At the r2SCAN+rVV10 level, C12H16CuN4O4 (#14) shows a formation energy of -0.29 eV/atom.